Calculated properties

1. NiPd2O2(SeO4) [C2/c]: r2SCAN+U energy above hull 116 meV/atom, density 6.53 g/cm³